crystal, method, nearest surface Ir distance from adsorbate C [angstrom], nearest surface Ir distance from adsorbate O [angstrom], max. C-H bond length (adsorbate) [angstrom], carbon–carbon bond length in the adsorbate [angstrom], d(C–O) in the adsorbate [angstrom]
CHCH(CH)O/Ir(211) adsorption system, rev-vdW-DF2, 2.06, 2.01, 1.11, 1.52, 1.43